With r²SCAN, we obtain for intermetallic V2Os (P-3m1, no. 164) a N(E) within ~0.2 eV of EF of 0.586 states/eV per atom and a Fermi velocity averaged over the Fermi surface of 4.975 10⁵ m/s.

With optB88-vdW, we obtain for WCo7 (Fm-3m) (on the lattice of WCu7) a N(E) within ~0.2 eV of EF of 1.083 states/eV per atom, a spin polarization near the Fermi level of -72.33 % and a largest on-site spin moment of 1.969 μB.

Calculations on the nickel boride Ni2B (I4/mcm, no. 140) (+1% uniaxial strain along [001]) with TPSS yield a N(E) within ~0.2 eV of EF of 0.593 states/eV per atom.

With HSE06, we obtain for the silver manganese iodide Ag2MnI6 (Fm-3m, no. 225) a N(E) within ~0.2 eV of EF of 0.299 states/eV per atom, a spin polarization near the Fermi level of 37.50 % and a largest on-site spin moment of 3.961 μB.

With PBEsol+SOC, we obtain for Mo2 Nb1 Se4 Te2 (P-6m2, no. 187) a N(E) within ~0.2 eV of EF of 0.430 states/eV per atom, a largest on-site spin moment of 0.178 μB and a largest magnitude of the atomic orbital moment μL of 0.009 μB.

Calculations on CuSnZn2O4 (Imm2) (at 8 GPa) with r2SCAN+D3(BJ) yield a N(E) within ~0.2 eV of EF of 0.382 states/eV per atom.

Calculations on intermetallic Co2PdFe2 (C2/m, no. 12) with r²SCAN yield a N(E) within ~0.2 eV of EF of 0.591 states/eV per atom, a spin polarization near the Fermi level of -60.46 % and a largest on-site spin moment of 2.928 μB.

With r²SCAN, we obtain for PtAuO2 (P2/m) (-1% uniaxial strain along [001]) a N(E) within ~0.2 eV of EF of 0.361 states/eV per atom, a strain energy of 0.789 meV per atom and a uniaxial tensile stress (negative in compression) of -1.453 GPa.

Calculations on Hf4AuCdC2 (P-6m2) (on the lattice of Hf4AuZnC2) with WC yield a N(E) within ~0.2 eV of EF of 0.522 states/eV per atom.

Calculations on S1 Te5 Zr3 (P3m1, no. 156) with v2-sregTM yield a N(E) within ~0.2 eV of EF of 0.262 states/eV per atom.

With mBEEF, we obtain for α-MoB (-1.5% uniaxial strain along [001]) a N(E) within ~0.2 eV of EF of 0.306 states/eV per atom, a strain energy of 3.791 meV per atom and a uniaxial tensile stress (negative in compression) of -7.708 GPa.

Calculations on intermetallic CoNiCu (I4mm, no. 107) with r²SCAN yield a N(E) within ~0.2 eV of EF of 0.739 states/eV per atom, a Fermi velocity averaged over the Fermi surface of 3.710 10⁵ m/s, a spin polarization near the Fermi level of -57.53 %, a largest on-site spin moment of 1.934 μB and an energy relative to the P4/nmm phase of 56.25 meV per atom.